VASP (PBEsol with hybrid band edges) gives Si:Ga ([Ga] = 10^19.8 cm⁻³) grown at 950 °C a log10 of the hole concentration in cm⁻³ of 19.80, an acceptor level above the valence band maximum of 0.0431 eV, a log10 of the compensating charge density in cm⁻³ of 15.82 and a dopant supersaturation of 0.105 eV.
VASP (PBEsol with hybrid band edges) gives ZnTe, doped with 10^19.8 cm⁻³ P, grown at 1000 °C with anion share 0.4 a log10 of the hole concentration in cm⁻³ of 19.77, an acceptor level above the valence band maximum of 0.0447 eV, a log10 of the compensating charge density in cm⁻³ of 18.54 and a dopant supersaturation of 0.292 eV.